Q: What does PBEsol on r2SCAN geometries give for an antimony-on-aluminum substitution in Al$_{2}$Pt (Fm$\bar{3}$m, No. 225) (rich limits from the elemental reference phases or the onset of spontaneous vacancy formation, neglecting secondary compound phases) (remark: not checked against measurements)?
A: The solution energy (Pt-rich, Sb from bulk Sb) is -0.41 eV and the solution energy (Al-rich, Sb from bulk Sb) is 0.88 eV.

Task: estimate the r2SCAN-D4/SMD//B3LYP-D4 result for the breaking of the Si–N bond by two molecules of aqueous HF in a Si(NHSiH$_{3}$)(OH)$_{2}$-NHSiH$_{3}$ cluster representing silicon nitride (3 additional explicit water molecules, 1 M preassociated etchant, associative pathway) (remark: this method missed its lab check).
Answer: Gibbs energy of the reactant complex relative to the separated reactants (25 °C) 11.8 kJ/mol, Gibbs energy of the first transition state relative to the separated reactants (Si-F forms, 25 °C) 46.2 kJ/mol, Gibbs energy of the first intermediate relative to the separated reactants (adduct, 25 °C) -12.0 kJ/mol, Gibbs energy of the second intermediate relative to the separated reactants (adduct, 25 °C) -9.6 kJ/mol, Gibbs energy of the second transition state relative to the separated reactants (Si-N breaks, 25 °C) -9.4 kJ/mol and Gibbs energy of the product complex relative to the separated reactants (25 °C) -50.6 kJ/mol

Q: What does r2SCAN ΔSCF on r2SCAN+rVV10 geometries give for a Pt atom (in C8H13Pt; bonded to 7 C) of the adsorbed product of the step Pt(MeCp)Me3 → Pt(MeCp)Me2* + Me* on bare (111)-oriented rhodium surface (at a coverage of 1.01/nm²) (remark: not checked against measurements; the product may have lower forms; a charge-transfer final state, so the main line may lie higher; about the mean of a spin-split line; less sure for a transition metal in a compound)?
A: The core-level Pt 4f7/2 binding-energy shift (relative to Pt bonded to 8 C in gaseous Pt(MeCp)Me3, after adding the adsorbate-free surface's work function) is -2.21 eV and the final-state (screening) part of the Pt 4f7/2 shift (relative to Pt bonded to 8 C in gaseous Pt(MeCp)Me3, after adding the adsorbate-free surface's work function) is -3.22 eV.

Q: What does r2SCAN+rVV10 on rescaled r2SCAN geometries give for interstitial Br in TiSi (Pnma) (Br takes a site of Si and pushes that atom out, under 1 bar of Br2, if no compound forms) (remark: not checked against measurements; the lowest interstitial has a host atom off its site, which may take a high barrier to reach; in the undisturbed crystal it would dissolve less, bind to vacancies more strongly and perhaps move faster; the small cell strains the interstitial, raising its energy)?
A: The log10 of the solubility in Br atoms per host atom (100 °C) is -91.7, the log10 of the solubility in Br atoms per host atom (400 °C) is -53.0 and the log10 of the solubility in Br atoms per host atom (800 °C) is -34.9.

Q: What does ωB97M-V/SMD//B3LYP-D4 give for the fourth transition state in the aqueous cleavage of the Si-Si bond of SiHF-Si on an edge of a ten-atom cage cut from silicon and capped with H, as on a (100) face (a cluster model of silicon) by NH2O⁻ (3 further explicit waters, etchant at 1 mol/L, associative path; at this point: H transfer)?
A: The intrinsic atomic orbital charge on the central Si is 1.32 e and the intrinsic atomic orbital charge on the leaving Si is -0.17 e.

Q: What does transition-state theory on RPBE with PBEsol's prefactor give for a single Co adatom at an A step (with a square microfacet) of Pt(111) (remark: the same calculation in r2SCAN+rVV10 missed its lab check on barriers; the prefactor is assumed, and may be tenfold off)?
A: The rate per path of descending the step by exchange (25 °C) is 2.8e+07 s⁻¹, the rate per path of descending the step by exchange (100 °C) is 2.9e+08 s⁻¹, the rate per path of descending the step by exchange (250 °C) is 4.2e+09 s⁻¹ and the rate per path of descending the step by exchange (400 °C) is 1.8e+10 s⁻¹.

Task: estimate the r2SCAN result for a sulfur vacancy in cubic ZnS (net spin moment: 0 μB for charge 0, 1 μB for charge -1) (remark: this method missed its lab check).
Answer: transition level above valence band (0/-1) 2.47 eV and transition level below conduction band (0/-1) 0.24 eV

Task: estimate the r2SCAN+rVV10 result for a C atom (bonded to 3 H and Al; one of 4 alike) of intact adsorbed [AlMe2Cl]2 on α-cristobalite SiO$_{2}$(101) surface with 4.9 single silanol groups per nm² (at a coverage of 0.61/nm²) (remark: partly dissociated, with a bond stretched by over 18%).
Answer: bond length C-H 1.09 Å, bond length C-Al 1.94 Å and height above the adsorbate-free surface's top heavy atom 4.3 Å

Q: What does r2SCAN give for N on O's site next to interstitial Li in wurtzite ZnO (P63mc) (charge 0, Cs symmetry, local vibrational mode: the 4th highest of 6) (remark: its lab check passed, but had no case like this; may lie within the host's longitudinal optical band)?
A: The harmonic wavenumber is 595 cm-1, the harmonic wavenumber (¹⁵N in place of ¹⁴N at the defect's N) is 593 cm-1 and the harmonic wavenumber (⁶Li in place of ⁷Li at the defect's Li) is 614 cm-1.

Q: What does r2SCAN give for C on Si's site next to C on Si's site in beta-Si3N4 (P63/m) (net spin 1 μB at charge -1 and 0 μB at charge -2, in a metastable form at charge -2) (remark: one charge is never the lowest (negative U))?
A: The mass-weighted displacement ΔQ between the charge states (-1/-2) is 1.36 amu^½ Å and the largest displacement of an atom between the charge states (-1/-2) is 0.24 Å.

Task: estimate the r2SCAN result for niobium diffusion by exchange with a vacancy in ZrC (Fm$\bar{3}$m, No. 225) (replacing zirconium, with a zirconium-site vacancy as its partner).
Answer: Bader charge of Nb (in the lowest state) 1.74 e, magnetic moment of Nb (in the lowest state) 0.06 μB, relaxation volume (in the lowest state) -0.7 Å³ and shortest Nb-C distance (in the lowest state) 2.06 Å

Task: estimate the HSE06 on r2SCAN geometries result for an O atom (bonded to 3 Ga; 3.28 Å from the defect) at an O vacancy (charge 0; the missing O was bonded to 3 Ga; nearest metals Ga at 1.4 Å, Ga at 1.8 Å, Ga at 2.2 Å, Ga at 2.8 Å and Ga at 3.0 Å) in Ga$_{2}$O$_{3}$ with an amorphous structure (remark: such values missed their lab check; a learned potential made the glass).
Answer: quadrupole coupling C_Q of ¹⁷O 5.76 MHz

Task: estimate the optB88-vdW//rev-vdW-DF2 result for the reaction Ir(CH2CHCHCH2)(Cp)* → Ir(CH2CHCCH2)(Cp)* + H* on Ir(111) precovered with 1.9 (Cp) per nm² (simulation cell of 1.61 nm² in the surface plane) (remark: the same calculation in rev-vdW-DF2 missed its lab check on clean surfaces' barriers; the layer has a lower arrangement that the search missed; any barrier to entering the layer is left out).
Answer: energy of the transition state relative to the gas-phase reactant -0.66 eV

Task: estimate the ωB97X-D3(BJ) result for the transition state of the gas-phase reaction Hf(CH3O)(MeCp)2(CH3) + HOSiH2OSiH2OH → Hf(OSiH2OSiH2OH)(CH3O)(MeCp)2 + CH4 (singlet path; path: direct proton transfer from the second OH; second reactant: a molecular model of a pair of neighbouring silanols; surface modeled: silica).
Answer: Hf-O distance (forming bond) 4.07 Å, Hf-O Mayer bond order (forming bond) 0.03, H-C distance (forming bond) 1.56 Å, H-C Mayer bond order (forming bond) 0.27, H-O distance (forming bond) 2.84 Å and H-O Mayer bond order (forming bond) 0.00

Task: estimate the rev-vdW-DF2 result for HCOOH* → HCOO* + H* on Mo(321) already carrying 5.4 × 10¹⁴ I adatoms/cm² (simulation cell of 1.11 nm² in the surface plane).
Answer: O-H distance in the transition state (breaking bond) 1.23 Å, magnitude of the transition state's imaginary frequency (rigid slab) 1167 cm-1, net Bader charge on the adsorbate in the transition state -0.44 e and zero-point correction to the forward barrier -0.13 eV

Q: What does HSE06 give for an N vacancy with added 2 H near the interface of pseudomorphic Al0.25Ga0.75N on GaN(0001) (1.0 Å into the Al0.25Ga0.75N from interface 1, the Ga face, (0001), of GaN against Al0.25Ga0.75N) (remark: one site in one model; not checked against measurements)?
A: The binding energy (positive if bound) relative to 2 free H atoms (Fermi level at mid-gap of GaN) is 4.06 eV and the binding energy (positive if bound) relative to 2 free H atoms (Fermi level at the CBM of GaN) is 3.98 eV.

Task: estimate the r2SCAN on HSE06 geometries result for Hf on In's site next to Li on Zn's site in InGaZnO4 (P2/m) (Ga and Zn ordered in rows, charge +1, spin 1/2, on the In site with 6 O at a mean 2.19 Å, about C1 symmetry, nucleus: O with 2 Ga at 1.91 to 2.11 Å and 2 Zn at 1.98 to 2.02 Å, 2.67 Å from the atom with the most spin).
Answer: quadrupole coupling eQVzz/h of ¹⁷O -2.17 MHz and net spin on the atom (in its Voronoi cell) 0.046 electrons

Task: estimate the HSE06 result for an O vacancy near the interface of orthorhombic HfO2(100) on amorphous Al2O3 (5.8 Å into the orthorhombic HfO2 from interface 2, at a site bonded to 3 Hf) (remark: one site in one model).
Answer: net spin moment (charge state 0) 0.00 μB and shortest distance across the vacancy, Hf-Hf (charge state 0) 3.41 Å

Task: estimate the HSE06 result for a Si atom (bonded to 2 O at 1.61 to 1.62 Å, 1 N at 1.70 Å and 1 Si at 2.33 Å; bonded to the added N; 1.3 Å into the amorphous SiO2 from the interface) at a Si dangling bond (backed by two O and one Si) with added NH2 (charge 0; 1.7 Å into the amorphous SiO2 from the interface) in a stack of SiO$_{2}$ on (110)-oriented Si (remark: one small model of the interface).
Answer: intrinsic-atomic-orbital (IAO) charge of Si (ground state) 1.45 e

Task: estimate the HSE06-D3(BJ)//r2SCAN+rVV10 result for the etch reaction ZnCl2(s) + Htfac(g) → ZnCl(tfac)(g) + HCl(g) (tfac = trifluoroacetylacetonate) of bulk ZnCl2 (Pna21) (remark: only r2SCAN+rVV10 has a lab check's verdict).
Answer: overall reaction energy per atom removed 1.80 eV

Task: estimate the HSE06 ΔSCF on r2SCAN geometries result for a Ga atom (neighbours O at 1.81, 1.87, 1.88 and 1.94 Å; nearest metal Ga at 2.89 Å; 2.6 Å from the defect) at an O vacancy (charge +2; the missing O was bonded to 2 In and 1 Ga; nearest metals Ga at 2.6 Å, In at 2.6 Å, In at 2.8 Å, In at 3.2 Å and In at 3.4 Å) in amorphous In-Ga-O with In:Ga = 2:1 (remark: not checked against measurements; a learned potential made the glass; includes a lasting rearrangement of the glass; without the cell's charged background, about 0.2 eV higher per unit of positive charge).
Answer: core-level Ga 2p binding-energy shift (relative to its element's mean in the defect-free film) 0.38 eV

Q: What does HSE06 give for a complex of a titanium-on-aluminum substitution and a beryllium-on-aluminum substitution in wurtzite AlN (P6$_{3}$mc, No. 186) (charge -1, spin 1/2, about Cs symmetry, nucleus: Al with 4 N at 1.87 to 1.92 Å, 3.26 Å from the atom with the most spin, mean of 2 alike) (remark: the sign means little, as η is near 1)?
A: The quadrupole coupling eQVzz/h of ²⁷Al is 3.22 MHz and the field-gradient asymmetry η is 0.95.

Q: What does PBE0-D4//rev-vdW-DF2 give for solid Sm(C4H14NSi2)3(thf)2 (C4H14NSi2 has SMILES C[SiH](C)[N-][SiH](C)C) (molecular solid, P21/c, 4 f.u. per primitive cell) (remark: the same calculation in rev-vdW-DF2 missed its lab check on differences between like compounds)?
A: The static sublimation energy (no vibrations) is 146.8 kJ/mol, the sublimation enthalpy at 298 K (estimated as the static energy minus 2RT) is 141.8 kJ/mol and the D4 dispersion part of the static sublimation energy is 168.4 kJ/mol.

Q: What does r2SCAN on r2SCAN+rVV10 geometries give for the adsorbed product of the step O-H* + GaMe3 → O-GaMe2* + CH4 on hydroxylated monoclinic ZrO2(-111), with 2.3 terminal OH, 2.3 bridging OH and 2.3 H2O per nm² (coverage 0.75 per nm²) (remark: the product may have lower forms)?
A: The shift of the vacuum level by the adsorbate (relative to the adsorbate-free surface) is 0.13 eV.

Task: estimate the r2SCAN result for a niobium-on-aluminum substitution in luzonite AlGa$_{3}$As$_{4}$ (atomically ordered alloy) (remark: the spin is unsure).
Answer: unpaired electrons (charge +2) 0.0, unpaired electrons (charge +1) 1, unpaired electrons (charge 0) 2, local moment on the Nb atom (charge +1, in its PAW sphere) 0.73 μB and local moment on the Nb atom (charge 0, in its PAW sphere) 1.33 μB

Q: What does harmonic transition-state theory on rev-vdW-DF2 give for the surface reaction NbBr$_{5}$_ad → NbBr$_{4}$_ad + Br_ad on Si-terminated NbSi$_{2}$(10$\bar{1}$2) in the presence of 9.8 coadsorbed H per nm² (simulation cell of 1.53 nm² in the surface plane) (remark: this method missed its lab check on clean surfaces' barriers; the surface itself rearranges; the layer rearranges into a higher form than its reference, and a lower one may exist; may be too fast, as any rise to the separated fragments isn't counted)?
A: The log10 of the reaction probability per collision from the gas (300 °C, if the layer doesn't block it) is 0.0.

Q: What does r2SCAN give for an O atom (bonded to 2 In and 1 Ga; 2.86 Å from the defect) at an O vacancy (charge +2; the missing O was bonded to 3 In and 1 Ga; nearest metals Ga at 2.2 Å, In at 2.3 Å, In at 2.8 Å and Ga at 3.9 Å) in amorphous 10:1:1 indium-gallium-zinc oxide (remark: not checked against measurements; a learned potential made the glass; includes a lasting rearrangement of the glass; without the cell's charged background, about 0.2 eV higher per unit of positive charge; with the core hole its sign may differ)?
A: The initial-state O 1s binding-energy shift (relative to its element's mean in the defect-free film) is 0.26 eV and the initial-state O 1s binding-energy shift (relative to the same atom without the defect) is 0.11 eV.

Task: estimate the harmonic transition-state theory on RPBE//rev-vdW-DF2 result for the reaction Zr(CH3)2Cp2* → Zr(CH2)(CH3)Cp2* + H* on Si-terminated ZrSi2(021) (axes c < a < b).
Answer: log10 of the forward rate constant in s⁻¹ (200 °C) 4.0, log10 of the forward rate constant in s⁻¹ (300 °C) 5.4, log10 of the forward rate constant in s⁻¹ (400 °C) 6.5, log10 of the backward rate constant in s⁻¹ (300 °C, per site at unit coverages) -1.2 and log10 of the reaction probability per collision from the gas (300 °C) -14.4

Q: What does HSE06-D3(BJ)//r2SCAN+rVV10 give for the reaction Zr(CF3COO)3* + F* → Zr vacancy + ZrF(CF3COO)3(g) at a top Zr atom (originally bonded to 6 F; already out on the surface, 6.4 Å from its lattice site) on fluorinated ($\bar{1}$11) surface of monoclinic ZrO$_{2}$ with 18.0 F atoms per nm² (with surface reconstruction, 1.33 nm² surface cell) (remark: not checked against measurements; includes a rearrangement of the surface; the surface has many rebuilt forms, and lower ones may exist; the surface is metastable, as it has a lower form)?
A: The desorption energy of the etch product is 4.13 eV.

Q: What does r2SCAN give for a Zn atom (neighbours O at 1.93, 1.94, 1.99 and 2.05 Å; nearest metal Zn at 2.68 Å; 2.5 Å from the defect) at interstitial H (charge +1; as a hydroxyl; nearest metals Ga at 2.4 Å, Zn at 2.5 Å, Ga at 2.6 Å, Ga at 3.0 Å and Ga at 3.1 Å) in amorphous Ga-Zn-O with Ga:Zn = 2:1 (remark: such values missed their lab check; a learned potential made the glass; the sign means little, as η is near 1)?
A: The quadrupole coupling C_Q of ⁶⁷Zn is -18.0 MHz and the field-gradient asymmetry η is 0.90.

Q: What does r2SCAN with half a core hole give for an O atom (neighbours Zn at 1.91 Å (which has 3 O), Zn at 1.97 Å (4 O), In at 2.15 Å (5 O), Zn at 2.19 Å (5 O)) in amorphous 2:1:1 indium-gallium-zinc oxide (pristine, quenched model 7, 1 eV broadening, energies calibrated against the measured ZnO peak) (remark: not checked against measurements; a learned potential made the glass)?
A: The peak cross-section of the O K-edge absorption (1st of 3 peaks) is 1.14 Mb, the peak cross-section of the O K-edge absorption (2nd of 3 peaks) is 0.84 Mb and the peak cross-section of the O K-edge absorption (3rd of 3 peaks) is 0.62 Mb.

Q: What does optB88-vdW on rev-vdW-DF2 geometries give for an ordered monolayer of the phosphonic acid C11H23O3P (R-PO(OH)2 → RPO3H* + ½ H2, R = undec-10-enyl) on bare (111)-oriented gold surface (3.92 molecules per square nanometre, with 2 in the computational cell) (remark: not checked against measurements; without the herringbone reconstruction)?
A: The reaction energy per molecule (from the uncoated surface and the gas, negative if favourable) is -1.64 eV.